Simulation summary

Calculations on an arsenic-for-tellurium substitution (AsTe) in orthorhombic Mg2SeTe (No. 31) (1 of 8 replaced) with LDA (remark: doubtful: the moment doesn't fit the electron count, so bands are partly filled on this k-mesh) yield a net spin moment of the cell of 0.778 μB and a largest spin moment on one atom of 0.162 μB. With PBE, we obtain for a neutral iron-on-bismuth antisite defect (FeBi) in rhombohedral BiFeO3 (No. 161) (simulation box of 30 atoms) a net spin moment of the cell of 4.999 μB and a largest spin moment on one atom of 3.868 μB. With r2SCAN, we obtain for a neutral indium monovacancy (VIn) (site 2 of 2) in trigonal In2AlN3 (No. 156) (simulation box of 24 atoms) a net spin moment of the cell of 2.999 μB. Calculations on a fluorine-for-oxygen substitution (FO) in rhombohedral MnO (No. 166) (1 of 14 replaced) with PBEsol+U (remark: doubtful) yield a net spin moment of the cell of 0.002 μB and a largest spin moment on one atom of 4.609 μB.